MnGa4Al (I4/mcm) was studied in DFT-r2SCAN, where its bulk modulus equals 71 GPa.
SnThSe (P4/nmm) was studied in r²SCAN+rVV10, where its bulk modulus equals 90 GPa.